{"formula": "rhombohedral ordered Ba0.5Ca0.5Te", "sg": "R-3m, #166", "xc": "the study of doping limits (r2SCAN+rVV10, against HSE06's band edges)", "p-type doping limit above the VBM [eV]": -0.70, "n-type doping limit below the CBM [eV]": -1.25, "max(n-type doping limit below CBM, p-type doping limit above VBM) [eV]": -0.70}
{"formula": "double perovskite NaBa2IO6", "xc": "the study of doping limits (r2SCAN+rVV10, against HSE06's band edges)", "p-type doping limit above the VBM [eV]": 0.65}
{"formula": "hexagonal Au3 Mg2 O6 Pa1", "sg": "P63/mcm, #193", "xc": "the study of doping limits (r2SCAN, against HSE06's band edges)", "p-type doping limit above the VBM [eV]": -1.16, "n-type doping limit below the CBM [eV]": 1.82}
{"formula": "orthorhombic Cu3 K3 S1 Se2", "sg": "Cmcm, #63", "xc": "the study of doping limits (r2SCAN+rVV10, against HSE06's band edges)", "p-type doping limit above the VBM [eV]": -1.40, "n-type doping limit below the CBM [eV]": 1.02}
{"formula": "rhombohedral Cs1 La1 S2", "sg": "R-3m, #166", "xc": "the study of doping limits (r2SCAN+rVV10, against HSE06's band edges)", "p-type doping limit above the VBM [eV]": 0.40, "n-type doping limit below the CBM [eV]": -0.57}
{"formula": "hexagonal Cu1 K1 Se1", "sg": "P63/mmc, #194", "xc": "the study of doping limits (r2SCAN, against HSE06's band edges)", "p-type doping limit above the VBM [eV]": -1.29, "n-type doping limit below the CBM [eV]": 0.87}